KSc3O4 in No. 166 | r²SCAN | incompressibility 138 GPa
β-AgAlO2 | r²SCAN | total magnetic moment per atom 0.00 μB/atom
Ba4CuScHf2O9Se in No. 129 | r²SCAN | E_form -3.21 eV atom⁻¹
CaLa2ZrO6 in No. 14 | HSE06 | calculated bandgap energy 6.13 eV
ScAg12 in Im-3, (111) surface | r²SCAN | E_vac − EF 4.19 eV
Na2Ba9Sn3O4 in No. 65, (021) slab | r2SCAN+rVV10 | specific surface energy 0.60 J m-2
SrCa2Te2I2 in No. 166 | HSE06 | calculated minimum vertical gap between the valence and conduction bands 3.76 eV
CaTe3 in No. 12 | r2SCAN+rVV10 | crystallographic density Dx 5.07 g/cc | cohesive energy (E_coh) 3.24 eV atom⁻¹ | total DOS at the Fermi energy 0.09 per eV per atom
K3SrCaY3Mn4O16 in Pm | HSE06 | calculated bandgap energy 1.61 eV
ScHf2Ti6N11 in No. 2 | r²SCAN | atomic volume 11.0 Å³/atom
rock-salt MgO | r2SCAN+rVV10 | electron density-of-states effective mass 0.37 mₑ | DOS effective mass md* for holes 4.96 mₑ | electron effective mass in the lightest direction 0.38 mₑ | electron effective mass in the heaviest direction 0.38 mₑ | magnitude of the exchange splitting of the conduction band edge 0.00 eV | minimum VB1–VB2 splitting over states near the VBM 0.00 eV
Sr4Nd4Ga3AlO16 in C2 | rev-vdW-DF2 (remark: 4f levels left out) | calculated minimum vertical gap between the valence and conduction bands 3.61 eV